DFT results

trigonal YScGaN3 (P3m1, trigonal), -1.5% (0001) biaxial strain by rVV10 → effective mass of electrons 0.36 m_0
B2NP (P3m1), -0.75% biaxial strain in the (0001) plane by GFN1-xTB (tight binding) → effective mass of electrons 0.83 m_0
zinc-blende GaP (F-43m, cubic), at p = 4 GPa by PBEsol → effective mass of electrons 0.31 m_0; vs measured: GaP (F-43m): electron mass = 0.25 m_e (n-type, cyclotron mass, B along [100], pulsed-field cyclotron resonance)
BeZnSeTe (P3m1) by PBEsol → effective mass of electrons 0.15 m_0